Computed values

DFT (r2SCAN) run on tetragonal YbLa2O4I (P4/mmm) (remark: 4f levels left out) finished: computed band gap = 0.00 eV
WC run on Cd2HgSSe2 (P-3m1) finished: density of states within about 0.2 eV of the Fermi energy = 0.399 states/eV per atom
DFT (PBEsol) run on tetragonal indium gallium arsenide (In2GaAs3) (I4/mmm) finished: density of states within about 0.2 eV of the Fermi energy = 0.528 states/eV per atom
PET-OMAD-S (machine-learned potential) run on tetragonal V-Ir-Hg compound V2Ir3Hg (P4/mmm) finished: bulk modulus K = 226 GPa
RPA@r2SCAN run on rhombohedral aluminum rhodium hydride (AlRhH6) (R-3m) finished: ΔEf = 0.35 eV atom⁻¹
PET-OMat-S (machine-learned potential) run on tetragonal Pd-Ni-Bi compound Pd6NiBi (P4/mmm) finished: ΔEf = -0.10 eV atom⁻¹
DFT (PBEsol) run on rhombohedral Hf5C4Se (R-3m) finished: cell volume per atom = 13.6 Å^3/atom
mBEEF run on cubic W-Rh compound WRh7 (Fm-3m) finished: computed band gap = 0.00 eV